Within r2SCAN-D4//PBE0-D3(BJ), the gas-phase reaction Cu(acac)2 + H2 → CuH(acac) + Hacac (acac: acetylacetonato) (remark: not checked against measurements; the saddle lies below the separated products; oxidative addition wasn't searched) is found to have an activation enthalpy at 298 K (one step, from separated reactants) of 116.7 kJ/mol.
Within LAK on r2SCAN geometries, a Zn atom (neighbours O at 1.92, 2.08 and 2.13 Å; H at 1.63 Å; nearest metal Ga at 3.14 Å; 1.63 Å from the defect) at interstitial H (charge -1; as H on metal; nearest metals Zn at 1.6 Å, Ga at 1.9 Å, Zn at 2.7 Å, Zn at 3.0 Å and Zn at 3.6 Å) in InGaZnO4 in the amorphous state (remark: such values missed their lab check; a learned potential made the glass; usually not the lowest form at this charge) is found to have a quadrupole coupling C_Q of ⁶⁷Zn of -28.2 MHz and a field-gradient asymmetry η of 0.38.
An O atom (neighbours Zn at 1.91 Å (which has 3 O), Zn at 1.96 Å (4 O), Zn at 1.98 Å (4 O), Zn at 2.02 Å (4 O); 2.9 Å from the defect) at an O vacancy (charge +2; the missing O was bonded to 1 In, 1 Ga and 1 Zn; nearest metals In at 2.2 Å, Zn at 2.3 Å, Ga at 2.8 Å, Zn at 3.1 Å and Zn at 3.4 Å) in amorphous In-Ga-Zn oxide (In:Ga:Zn = 1:1:4) was studied in r2SCAN with a full core hole (remark: such values missed their lab check; a learned potential made the glass), where its shift of the onset of the O K-edge absorption (relative to the same atom without the defect) equals -0.06 eV and its shift of the centroid of the O K-edge absorption (relative to the same atom without the defect) equals -0.13 eV.
An In atom (bonded to 6 O; 2.64 Å from the defect) at interstitial H (charge -1; as a hydroxyl; nearest metals In at 2.6 Å, In at 2.7 Å, In at 2.8 Å, In at 2.9 Å and In at 3.0 Å) in In2O3 in the amorphous state was studied in r²SCAN (remark: not checked against measurements; a learned potential made the glass; metals trap two of the electrons, and in HSE06 such forms are almost never as stable as charge +1; includes a lasting rearrangement of the glass; without the cell's charged background, about 0.2 eV higher per unit of positive charge; with the core hole its sign may differ), where its initial-state In 1s binding-energy shift (relative to its element's mean in the defect-free film) equals -0.18 eV and its initial-state In 1s binding-energy shift (relative to the same atom without the defect) equals -0.17 eV.
An O atom (bonded to 3 In; 2.51 Å from the defect) at an O vacancy (charge +2; the missing O was bonded to 4 In; nearest metals In at 2.2 Å, In at 2.5 Å, In at 2.6 Å, In at 2.6 Å and In at 3.7 Å) in non-crystalline In–Ga–Zn oxide with [In]:[Ga]:[Zn] = 10:1:1 was studied in LAK on r2SCAN geometries (remark: such values missed their lab check; a learned potential made the glass), where its quadrupole coupling C_Q of ¹⁷O equals 5.81 MHz.
a regular Si-O bond near the interface of SiO2 on Si0.5Ge0.5(001) strained to Si (0.6 Å into the Si0.5Ge0.5 from interface 1, total charge 0, reaction: Si-O + H2 → Si-H + H-O) was studied in HSE06 (remark: one path at one site in one model; the reactants have a lower arrangement; not checked against measurements), where its forward barrier equals 2.24 eV and its reaction energy (final less initial state) equals 1.49 eV.
Within r2SCAN-D4/SMD//B3LYP-D4, the Ge–Ge bond-breaking reaction between HF2⁻ and Ge(GeH3)(SiH3)(OH)-GeH3, a cluster model for SiGe, in water (with 3 extra water molecules treated explicitly, 1 mol L⁻¹ etchant, direct pathway involving no adduct) (remark: this method missed its lab check) is found to have a Gibbs energy of the reactant complex relative to the separated reactants (25 °C) of 16.8 kJ/mol, a Gibbs energy of the first intermediate relative to the separated reactants (with the bond broken and a new group on the center, 25 °C) of 111.8 kJ/mol, a Gibbs energy of the second transition state relative to the separated reactants (Ge-F forms and 3 H transfers, 25 °C) of 130.1 kJ/mol, a Gibbs energy of the second intermediate relative to the separated reactants (with the bond broken and a new group on the center, 25 °C) of 125.1 kJ/mol, a Gibbs energy of the third transition state relative to the separated reactants (2 H transfers, 25 °C) of 130.1 kJ/mol and a Gibbs energy of the product complex relative to the separated reactants (25 °C) of 20.5 kJ/mol.
Zn on Si's site next to interstitial F in diamond cubic Si (Fd-3m) (charge +1, spin 1, about Cs symmetry, nucleus: Si with 4 Si at 2.34 to 2.36 Å, 5.76 Å from the atom with the most spin) was studied in HSE06 (remark: the ground state is unsure; not fully relaxed; sensitive to the k-mesh), where its net spin on the atom (in its Voronoi cell) equals 0.015 electrons, its net s spin on the atom (in its PAW sphere) equals 0.001 electrons, its net p spin on the atom (in its PAW sphere) equals 0.005 electrons and its net d spin on the atom (in its PAW sphere) equals 0.001 electrons.
Within TASK, interstitial hydrogen near the interface between amorphous HfO2 and the underlying amorphous In2O3 (depth of 6.8 Å in amorphous In2O3 from interface 2, 1 O neighbor(s) in charge state +1, 2 In neighbor(s) in charge state -1) (remark: one site in one model; a metastable level in HSE06; not converged with the cell's size; its depth differs with its charge; the same calculation in HSE06 missed its lab check) is found to have a transition level above valence band of amorphous In2O3 (0/-1) of 0.79 eV.
the gas-phase dipolar dissociation e⁻ + BeS → Be⁺ + S⁻ + e⁻ was studied in PBE0-D3(BJ)//ωB97X-D3(BJ) (remark: not checked against measurements), where its thermochemical threshold energy at 0 K equals 10.29 eV.
Within r2SCAN-D4//ωB97X-D3(BJ), the gas-phase electron–InHFCl collision process yielding the InHF⁺ fragment ion, a neutral Cl atom and 2 free electrons (remark: not checked against measurements) is found to have a thermochemical threshold energy at 0 K of 11.64 eV.
gadolinium-doped Hf0.5Zr0.5O2 in the polar Pca2_1 phase, Gd on 6.25% of cation sites with compensating V_O on 1.56% of O sites ((111) layer, +1% biaxial strain, one quasi-random Hf15Zr15Gd2O63 structure, lowest polarization-inversion path found with no constraint on the path, 32 formula units) was studied in HSE06 on r2SCAN+rVV10 geometries (remark: not checked against measurements), where its switching barrier equals 30.4 meV per formula unit.
Within optB88-vdW//r2SCAN+rVV10, the reaction [C2H3O2]* + Ru(C6H6)(chd) → [C2H3O2]Ru(C6H6)* + chd (Ru(C6H6)(chd) = (benzene)(1,3-cyclohexadiene)ruthenium) at a full inhibitor layer of acetic acid (bound by AcOH + OH* → C2H3O2* + H2O; 0.7 per nm²) on methyl-functionalized amorphous SiO2 (model of SiOCH) with 2.8 Si-CH3/nm² and 1.4 OH/nm² (surface cell area 1.45 nm²) (remark: not checked against measurements; from a constrained structure, not a true saddle; one patch of a glass that a learned potential made; the products lie above the transition state; the slab may have a lower form) is found to have a transition-state energy (relative to the separated reactants) of 2.09 eV.
the fcc Cu(111) / Ta-terminated CuAl2-type Ta2Si(110) junction (stack order bottom → top, 4:1 coincidence-lattice match, strained by at most 0.2%, twist angle 29° between consecutive crystals' close-packed rows) was studied in GGA-PBEsol (remark: the same calculation in r2SCAN missed its lab check; an idealized interface; a lower structure may exist), where its work of adhesion (between the lower Cu and the upper Ta2Si) equals 2.96 J/m².
Within GGA-PBEsol, Ru on Cu's site at the 1/2⟨110⟩ 60° dislocation in Cu (Fm-3m) (Burgers vector 1/2⟨110⟩, line along ⟨110⟩, glide plane (111), one defect per 7.6 Å of line) is found to have a distance from Ru to its nearest atom (at the core) of 2.49 Å, a Löwdin charge of Ru (at the core) of -0.49 e, a distance of its best site from the core's centre of 3.5 Å and an excess Voronoi volume of its best site in the clean core of 5.9 %.
An O atom (bonded to 1 In and 3 Zn; 3.83 Å from the defect) at interstitial H (charge +1; as a hydroxyl; nearest metals Zn at 2.4 Å, Zn at 2.5 Å, Zn at 2.5 Å, Zn at 2.6 Å and Zn at 2.7 Å) in amorphous In-Zn mixed oxide with a molar In-to-Zn ratio of 1:5 was studied in r²SCAN (remark: not checked against measurements; a learned potential made the glass; includes a lasting rearrangement of the glass; without the cell's charged background, about 0.2 eV higher per unit of positive charge; with the core hole its sign may differ), where its initial-state O 1s binding-energy shift (relative to its element's mean in the defect-free film) equals 0.21 eV and its initial-state O 1s binding-energy shift (relative to the same atom without the defect) equals 0.07 eV.